Calculated properties

formula & symmetry & system & functional & remark & result \\
\hline
diffusion of the Si vacancy along the coincidence interface of Si-terminated CoSi2(111) with bcc Ta(110) & - & matched at 5:8 surface cells, rotated by 24.7°, Ta strained by 0.5% and -1.5% & DFT (r2SCAN) & this method missed its lab check; an idealized interface & migration barrier (along [-101]) 2.25 eV; migration barrier (along [1-21]) 2.25 eV; migration barrier in the easiest direction minus the bulk's 0.33 eV; migration barrier in the easiest direction minus the bulk's, plus the segregation energy -1.22 eV \\
gaseous (3-dimethylaminopropyl)dimethylindium (InMe2(dmp)) & - & C atom (bonded to 3 H and N; one of 2 alike), isolated molecule & HSE06 ΔSCF on r²SCAN+rVV10 geometries & its lab check passed, but lacked some of these elements & core-level C 1s binding energy (from the vacuum level, calibrated to one measured line) 291.66 eV; core-level C 1s binding-energy shift (relative to C bonded to 4 H in gaseous CH4) 0.81 eV \\
bare tungsten(110) & - & tetrakis(dimethylamido)hafnium adsorbed on a full inhibitor layer of isopropanol (bound by iPrOH → C3H7O* + ½ H2; 4.0 per nm²), 1.48 nm² periodic slab model & rev-vdW-DF2//r²SCAN+rVV10 & not checked against measurements & molecular adsorption energy (negative if bound) -0.60 eV \\
amorphous indium gallium oxide with an atomic In:Ga ratio of 3:1 & - & In atom (neighbours O at 2.13, 2.16, 2.17, 2.19 and 2.34 Å; H at 1.89 Å; nearest metal Ga at 3.24 Å; 1.89 Å from the defect) at interstitial H (charge -1; as H on metal; nearest metals In at 1.9 Å, In at 2.0 Å, Ga at 2.8 Å, Ga at 3.2 Å and In at 3.4 Å) & HSE06 on r²SCAN geometries & such values missed their lab check, which had only other elements; a learned potential made the glass; usually not the lowest form at this charge & quadrupole coupling C_Q of ¹¹⁵In 165 MHz; field-gradient asymmetry η 0.49 \\
AlMe2Cl adsorbed on bare bixbyite Y2O3(111) & - & intact molecule, surface coverage 0.52 nm^-2 & ωB97M-V//r²SCAN+rVV10 & not checked against measurements; partly dissociated, with a bond stretched by over 18% & adsorption energy (against half a free [AlMe2Cl]2 molecule) -3.06 eV \\
monoclinic HfO2(001) on amorphous SiO2 & - & O atom (bonded to 4 Hf at 2.07 to 2.30 Å; 2.1 Å from the defect's centre; 5.2 Å into the monoclinic HfO2 from the interface) at interstitial H (charge -1; 4.5 Å into the monoclinic HfO2 from the interface) in a stack & HSE06 ΔSCF & atoms' shifts narrowly missed their lab check; one small model of the interface & core-level O 1s binding-energy shift (relative to the same atom without the defect) -0.57 eV \\
iridium oxide & P4_2/mnm, no. 136 & - & r²SCAN with spin–orbit coupling & not checked against measurements & product ρλ of resistivity and mean free path (constant mean free path, along a) 13.2 ×10⁻¹⁶ Ω m²; product ρλ of resistivity and mean free path (constant mean free path, along c) 17.9 ×10⁻¹⁶ Ω m²; product ρλ of resistivity and mean free path (constant mean free path, averaged over directions) 14.5 ×10⁻¹⁶ Ω m² \\
Si(100)-(2×1):H with H–Si–Si–H dimers & - & C atom (in C4F5; bonded to 2 F and C; 3.4 Å above the adsorbate-free surface's top heavy atom) of reacted hexafluorobutadiene (split into C4F5 (on Si) and F (on Si)), 0.85 nm⁻² coverage & r²SCAN on r²SCAN+rVV10 geometries & other products may be lower & Bader charge of C (ground state) 1.04 e \\
gas-phase dissociative ionization e⁻ + GeMe3(SiCl3) → GeMe2(SiCl3)⁺ + CH3 + 2 e⁻ & - & - & r²SCAN-D4//ωB97X-D3(BJ) & not checked against measurements & thermochemical threshold energy at 0 K 10.00 eV \\
borophosphosilicate glass with three B and two P to 14 Si (modelled as Si28B6P4O75) & - & reaction B-O + H2O → B-OH + H-O of one molecule with one B-O bond, at one 1.38 Å bond picked as typical, with the attacked B bonded to 3 O, and the leaving O to 1 B and 1 P at an angle of 142° to the bond & PBE0-D3(BJ) on r²SCAN+rVV10 geometries & not checked against measurements; the glass is a bond-switching model & energy of the molecule beside the bond before it reacts (relative to the free gas and the empty glass) -0.43 eV \\
elementary step CHNC* + * → CH* + CN* on Ir(111) & - & - & r²SCAN+rVV10//rev-vdW-DF2 & not checked against measurements & reaction energy (each species adsorbed separately) -0.79 eV \\
the fcc Cu(111) / about 10 Å of melt-quenched W5Si3 / fcc Cu(111) junction & - & the lowest in energy of 3 small samples, listed from the bottom up, close-packed rows parallel, the two leads twinned & RPBE & the same calculation in r2SCAN missed its lab check; a learned potential made the glass & rigid work of separation (at the weakest rigid cut) 2.32 J/m²; relaxed work of separation (at the weakest rigid cut) 1.94 J/m²; rigid work of separation (between the lower Cu and the W5Si3) 2.32 J/m²; rigid work of separation (between the W5Si3 and the upper Cu) 2.73 J/m² \\